DFT results

formula  case  method  remark  BDE at 0 K [eV]
TiF2(OH)2 → TiF2(OH) + OH (gas phase)  -  ωB97M-V//ωB97X-D3(BJ)  not checked against measurements  4.39
the gas-phase dissociation 1-C6H12 → nPr + allyl  parent molecule: 1-hexene, allyl: allyl radical  B2GP-PLYP-D3(BJ)//ωB97X-D3(BJ)  not checked against measurements  3.05
the gas-phase dissociation MoCp2Br2 → MoCpBr2 + Cp  -  r2SCAN-D4//ωB97X-D3(BJ)  not checked against measurements  2.39
gas-phase dissociation Si(O)Me2 → Si(O)Me + CH3  -  B2GP-PLYP-D3(BJ)//ωB97X-D3(BJ)  not checked against measurements  3.55
the gas-phase dissociation GeMe3F → GeMe2F + CH3  -  r2SCAN-D4//ωB97X-D3(BJ)  not checked against measurements  3.20
gas-phase dissociation GaH2(NHMe) → GaH2 + NHMe  -  PBE0-D3(BJ)//ωB97X-D3(BJ)  not checked against measurements  3.54
gas-phase dissociation AlH(NMe2) → AlH + NMe2  -  ωB97M-V//ωB97X-D3(BJ)  not checked against measurements  2.30
gas-phase dissociation ZnMe(OEt) → ZnMe + OEt  -  r2SCAN-D4//ωB97X-D3(BJ)  not checked against measurements; a structure keeps a stray imaginary mode  3.52
Sn(SH)3 → Sn(SH)2 + SH (gas phase)  -  ωB97M-V//ωB97X-D3(BJ)  not checked against measurements  1.26
the gas-phase dissociation POF → PO + F  -  PBE0-D3(BJ)//ωB97X-D3(BJ)  not checked against measurements  5.48
removal of one fluorine atom from an isolated HfHF3 molecule to leave HfHF2  -  r2SCAN-D4//ωB97X-D3(BJ)  not checked against measurements  7.11
gas-phase dissociation SiCl4(NHMe2) → SiCl3(NHMe2) + Cl  -  ωB97M-V//ωB97X-D3(BJ)  not checked against measurements  4.24